DFT results

ScRu2RhGa4 (R-3m, rhombohedral), tin-on-gallium substitution (Sn_Ga) (next to 6 Ga, 1 Rh, 4 Ru and 3 Sc), substituted fraction x = 1/16 by rev-vdW-DF2 => DOS within ~0.4 eV of E_F 0.381 states/eV per atom